Simulation summary

Task: estimate the LAK ΔSCF on r2SCAN geometries result for an O atom (of a hydroxyl; neighbours Zn at 1.91 Å (which has 4 O), Zn at 1.99 Å (4 O), Ga at 2.35 Å (5 O); H at 0.993 Å; 0.99 Å from the defect) at interstitial H (charge +1; as a hydroxyl; nearest metals Zn at 2.2 Å, Zn at 2.5 Å, Ga at 2.7 Å, Zn at 2.7 Å and Ga at 2.8 Å) in amorphous Ga-Zn-O with Ga:Zn = 1:1 (remark: a learned potential made the glass; includes a lasting rearrangement of the glass; without the cell's charged background, about 0.2 eV higher per unit of positive charge).
Answer: O 1s core-level shift (CLS) from the mean O binding energy in the pristine film 1.13 eV

Q: What does DD-PBE0 on HSE06 geometries give for Mn on Zr's site in monoclinic ZrO2 (P21/c) (charge 0, spin 3/2, about C1 symmetry, nucleus: Zr with 7 O at 2.04 to 2.26 Å, 3.12 Å from the atom with the most spin) (remark: not checked against measurements)?
A: The ⁹¹Zr nuclear quadrupole coupling constant (NQCC) is -20.0 MHz.

Task: estimate the rev-vdW-DF2 result for the band of the O-H stretch of hydrogen-bonded OH bonded to Ga and In (the higher in wavenumber of 2 such; one mode per cell) at the reacting site before the step O-H* + O-WF5* → (O)2WF4* + HF (earlier: WF6 binds at O-H and loses F as HF) on amorphous InGaZnO4 with 6.9 OH per nm² (1.2 nm² cell) (remark: one small patch, and a learned potential made the glass).
Answer: average length of the bonds undergoing the stretching vibration 0.983 Å

Q: What does r2SCAN give for an O atom (bonded to 1 In, 1 Ga and 2 Zn; 3.57 Å from the defect) at an O vacancy (charge +2; the missing O was bonded to 2 In and 2 Zn; nearest metals Zn at 2.3 Å, In at 2.3 Å, In at 2.4 Å, Zn at 2.9 Å and Zn at 3.2 Å) in amorphous In-Ga-Zn oxide (In:Ga:Zn = 1:1:2) (remark: not checked against measurements; a learned potential made the glass; includes a lasting rearrangement of the glass; without the cell's charged background, about 0.2 eV higher per unit of positive charge; with the core hole its sign may differ)?
A: The initial-state oxygen 1s core-electron binding energy minus its mean value in the film without defects is 0.03 eV and the O 1s binding energy shift in the initial-state approximation, relative to the same atom without the defect is -0.03 eV.

Q: What does harmonic transition-state theory on optB88-vdW//rev-vdW-DF2 give for AlH(CH₃)₂Cl(a) → AlH(CH₃)₂(a) + Cl(a) on the Al-terminated (100) face of NiAl (remark: the same calculation in rev-vdW-DF2 missed its lab check on barriers)?
A: The lg(k_rev/s⁻¹) at 300 °C, site-normalised, unit coverages is 8.5.

Task: estimate the harmonic transition-state theory on rev-vdW-DF2 result for the surface reaction CH₃CH₂OH(ad) → CH₃CHOH(ad) + H(ad) on ethylbenzene-modified Mo(110) (1.7 molecules nm⁻²) (1.75 nm² cell, PhEt: ethylbenzene) (remark: this method missed its lab check on clean surfaces' barriers; the search may have missed a lower arrangement of the layer; any barrier to entering the layer is left out).
Answer: common logarithm of the reaction probability per surface collision from the gas phase at 300 °C, layer blocking not included -2.9

Task: estimate the r2SCAN on HSE06 geometries result for a nearest-neighbor S_Si–Nᵢ pair in c-Si (0 charge state, S = 1/2, symmetry close to Cs) (remark: the cell is far too small for this state).
Answer: integrated spin density summed over all N sites 0.00 electrons, integrated spin density summed over all S sites 0.04 electrons and integrated spin density summed over all Si sites 0.96 electrons

Q: What does LDA on PBEsol geometries give for amorphous Ni36Al24N40 (melt-quenched, begun with parallel moments) (remark: some light atoms bonded to each other; its elements have begun to separate, so it may depend on the cell's size; not fully relaxed; a learned potential made the glass)?
A: The mean on-site moment magnitude is 0.01 μB and the maximum atomic magnetic moment magnitude is 0.30 μB.

Q: What does r2SCAN+rVV10 give for a single Mn adatom at an A step (with a square microfacet) of Au(111)?
A: The energy at the lower step edge relative to the terrace is -0.868 eV.

Q: What does HSE06 on r2SCAN geometries give for an O atom (bonded to 2 Ga and 1 Zn at 1.83 to 1.99 Å) (the lower in coupling of 2 such) in amorphous In-Ga-Zn oxide (In:Ga:Zn = 1:4:1) (defect-free, quenched sample 7) (remark: such values missed their lab check; a learned potential made the glass)?
A: The oxygen-17 quadrupolar coupling C_Q is 5.39 MHz.

Q: What does r2SCAN+rVV10 give for AlEt3 adsorbed on fluorinated rutile SnO2(110), with 4.7 terminal F and 4.7 bridging F per nm² (coverage 0.78 per nm², reacted: its Al on 2 F, rearranged, and in the adsorbate 1 Al-C bond opened and 1 C-C bond formed) (remark: electrons probably enter the slab's conduction band, so it's sensitive to the cell and method)?
A: The dispersion component of the adsorption energy from the nonlocal correlation functional is -0.47 eV.

Q: What does r2SCAN+rVV10 give for a K_Cd center in zinc-blende CdTe (F4̄3m)?
A: The number of unpaired electrons per defect of charge 0 is 1 and the number of unpaired electrons per defect of charge -1 is 0.0.